Computed values

DFT-HSE06 gives ordered In0.5Al0.25Ga0.25Sb0.25As0.75 [Cm, No. 8] a formation energy of -0.37 eV/atom.